GeHCl3 [Pnma], species: HCl; r²SCAN+D4; mean energy to give off all its HCl 0.50 eV per molecule; mass that it can give off as HCl 20.3 %